Q: What does HSE06 on r2SCAN geometries give for an O vacancy holding one H (charge 0; with one electron trapped on metals) in a-InGaZnO4 at a low density of 5.53 g/cm³ (remark: not checked against measurements; a learned potential made the glass; such forms are almost never the stable ones; some sites may ionize in a larger cell)?
A: The standard deviation of the whole ESR pattern from In, Ga and H hyperfine splittings (mean over 16 sites) is 479.8 mT, the standard deviation of the whole ESR pattern from In, Ga and H hyperfine splittings (lowest of 16 sites) is 58.0 mT, the standard deviation of the whole ESR pattern from In, Ga and H hyperfine splittings (highest of 16 sites) is 916.3 mT and the scatter (1σ) of the standard deviation of the whole ESR pattern from In, Ga and H hyperfine splittings (over 16 sites) is 194.7 mT.